Calculated properties

Calculations on the oxidation of the Ge–H bond in the Ge cluster model GeH2(GeH3)-H by H2O2 in aqueous solution (one-step oxidation, [etchant] = 1 M, 3 extra explicit H2O) with B3LYP-D4/C-PCM (remark: this method missed its lab check; B3LYP-D4 and ωB97M-V disagree, so the saddle may be misplaced; ωB97M-V's barriers for Ge and SiGe are far above those from measured etch rates) yield a Gibbs energy rise at 25 °C (between the two points that set ωB97M-V's barrier) of 121.8 kJ/mol.

Calculations on the Bi–vacancy pair (E center) in Ge (net magnetization 2 μB (q = -1), 1 μB (q = -2)) with DD-r2SCAN (remark: the spin is unsure; depends on the cell's size; such values missed their lab check) yield a vertical emission energy if radiative (electron capture at charge -1) of 0.32 eV, a vertical photoionization energy (electron release from charge -2) of 0.38 eV, a vertical emission energy if radiative (hole capture at charge -2) of 0.32 eV and a vertical photoionization energy (hole release from charge -1) of 0.39 eV.